compound	symmetry	theory	ΔHf [eV per atom]
Ag2TiSnO6	P2/m	r2SCAN+rVV10	-1.6